r2SCAN ΔSCF on r2SCAN+rVV10 geometries gives a surface Pt atom (bonded to H and 9 Pt, and to Si of the adsorbate; 0.2 Å above the adsorbate-free surface's top heavy atom) beside reacted SiHMe3 (split into C3H9Si (on Pt) and H (on Pt)) on clean (111) surface of platinum (coverage = 0.94/nm2) (remark: its lab check passed, but had no case like this; other products may be lower) a core-level Pt 4f7/2 binding energy (from the Fermi level, calibrated to one measured line) of 71.56 eV, a core-level Pt 4f7/2 binding-energy shift (relative to the substrate's own line) of 0.50 eV, an initial-state part of the Pt 4f7/2 shift (relative to the substrate's own line) of -0.06 eV and a final-state (screening) part of the Pt 4f7/2 shift (relative to the substrate's own line) of 0.56 eV.